Formula; Space group; Case; Theory; Electronic DOS in a window of about ±0.2 eV centered on the Fermi energy [states/eV per atom]
mercuric telluride (HgTe); I-4m2, no. 119; (100) slab, slab thickness = 8.8 Å; GGA-PBE; 0.369